DFT results

gaseous Bi(OH), name: hydroxobismuth / ωB97M-V//ωB97X-D3(BJ) (remark: not checked against measurements) / ionisation energy (vertical) 7.85 eV / adiabatic ionization potential 7.78 eV / vertical EA 1.05 eV / adiabatic electron affinity 1.19 eV / vertical detachment energy (VDE) of the anion 1.22 eV